{"compound": "amorphous ternary oxide containing indium and gallium in a mole ratio of 1 to 5", "system": "Ga atom (bonded to 4 O; 3.48 Å from the defect) at interstitial H (charge -1; as H on metal; nearest metals Ga at 1.5 Å, In at 2.5 Å, Ga at 2.8 Å, Ga at 2.9 Å and Ga at 3.2 Å)", "method": "r²SCAN", "remark": "such values missed their lab check; a learned potential made the glass; usually not the lowest form at this charge", "quadrupole coupling C_Q of ⁷¹Ga [MHz]": 11.7, "field-gradient asymmetry η": 0.27}